Q: What does B2GP-PLYP-D3(BJ)//ωB97X-D3(BJ) give for the gas-phase ion-pair formation e⁻ + ScCl2(OEt) → ScCl(OEt)⁺ + Cl⁻ + e⁻ (remark: not checked against measurements)?
A: The thermochemical threshold energy at 0 K is 8.04 eV.

Task: estimate the r2SCAN-D4//ωB97X-D3(BJ) result for the gas-phase electron–CuHF collision process yielding the CuH⁺ fragment ion, a neutral F atom and 2 free electrons (remark: not checked against measurements).
Answer: thermochemical threshold energy at 0 K 12.97 eV

Task: estimate the B2GP-PLYP-D3(BJ)//ωB97X-D3(BJ) result for the gas-phase electron–NI2 collision process yielding the NI⁺ fragment ion, a neutral I atom and 2 free electrons (remark: not checked against measurements).
Answer: thermochemical threshold energy at 0 K 11.25 eV

Q: What does r2SCAN-D4//ωB97X-D3(BJ) give for the gas-phase dissociative ionization e⁻ + C2F3I → C2F3⁺ + I + 2 e⁻ (parent molecule: trifluoroiodoethylene) (remark: a ground state's spin is unsure)?
A: The thermochemical threshold energy at 0 K is 12.48 eV.